Task: estimate the r2SCAN meta-GGA result for arsenic on the gold site (As(Au)) in AuNiTe4 [P2/m, no. 10] (1 in every 4 substituted).
Answer: density of states within about 0.4 eV of the Fermi level 0.487 states/eV per atom

Task: estimate the BLYP result for Hf substituting for Y (15-fold site) in Y5As3 [P63/mcm] (1 in 20).
Answer: density of states within about 0.4 eV of the Fermi level 0.703 states/eV per atom

Task: estimate the r2SCAN meta-GGA result for CuNi4 [C2/m, no. 12].
Answer: density of states within about 0.4 eV of the Fermi level 1.070 states/eV per atom, spin polarisation near the Fermi level -70.59 %, shear modulus (Hill average) 91.47 GPa, Young's modulus (Hill average) 238.9 GPa, largest spin moment on one atom 0.757 μB and Poisson's ratio (Hill average) 0.306

Task: estimate the r²SCAN+SOC result for P3Ti4 [I-43d, no. 220].
Answer: density of states within about 0.4 eV of the Fermi level 0.664 states/eV per atom

Q: What does r2SCAN meta-GGA give for a neutral vanadium-on-molybdenum antisite in AuMoV2 [P4/mmm, no. 123] (32 atoms per supercell)?
A: The density of states within about 0.4 eV of the Fermi level is 1.048 states/eV per atom.

Q: What does DFT (PBEsol) give for a neutral rhodium vacancy (V(Rh)) (site 3 of 3) in Al6PtRh5 [Cmmm, no. 65] (36 atoms per supercell)?
A: The density of states within about 0.4 eV of the Fermi level is 0.315 states/eV per atom.

Q: What does r2SCAN meta-GGA give for Bi substituting for Sb in PtSbSe [P213] (1 in 16)?
A: The density of states within about 0.4 eV of the Fermi level is 0.395 states/eV per atom.

Task: estimate the mBEEF result for N substituting for C in Hf2TlC [P63/mmc] (1 in 8).
Answer: density of states within about 0.4 eV of the Fermi level 0.255 states/eV per atom

Task: estimate the HISS+SOC result for antimony on the sulfur site (Sb(S)) (next to 1 Nb and 2 Ta) in Nb2S8TaW [Pmm2, no. 25] (1 in every 16 substituted).
Answer: density of states within about 0.4 eV of the Fermi level 0.313 states/eV per atom

Q: What does r2SCAN meta-GGA give for vanadium on the titanium site (next to 8 Ir) in Ir6MnTi5 [Immm, no. 71] (1 in every 10 substituted)?
A: The density of states within about 0.4 eV of the Fermi level is 0.623 states/eV per atom, the spin polarisation near the Fermi level is -11.38 %, the net spin moment of the cell is 5.817 μB and the largest spin moment on one atom is 3.833 μB.

Task: estimate the HSE06+D3(BJ) result for S2Ta [R-3m, no. 166].
Answer: density of states within about 0.4 eV of the Fermi level 0.345 states/eV per atom

Q: What does BEEF-vdW give for Al2As5In3 [C2/m, no. 12]?
A: The density of states within about 0.4 eV of the Fermi level is 0.468 states/eV per atom.

Task: estimate the DFT (PBEsol) result for Bi3La4Te [I4/mmm, no. 139].
Answer: density of states within about 0.4 eV of the Fermi level 0.355 states/eV per atom, shear modulus (Hill average) 29.43 GPa, Young's modulus (Hill average) 75.05 GPa, elastic constant C11 142.5 GPa, elastic constant C12 12.32 GPa and elastic constant C13 12.32 GPa

Q: What does r2SCAN meta-GGA give for sulfur on the carbon site (S(C)) in tetragonal C2Y (6.25% S-doped)?
A: The density of states within about 0.4 eV of the Fermi level is 0.236 states/eV per atom.

Q: What does r2SCAN meta-GGA give for AuGaSc [P6_3/mmc, no. 194]?
A: The density of states within about 0.4 eV of the Fermi level is 0.525 states/eV per atom.

Task: estimate the r2SCAN meta-GGA result for molybdenum on the tantalum site (Mo(Ta)) (site 3 of 4) in TaW [P-1, no. 2] (1 in every 16 substituted).
Answer: density of states within about 0.4 eV of the Fermi level 0.645 states/eV per atom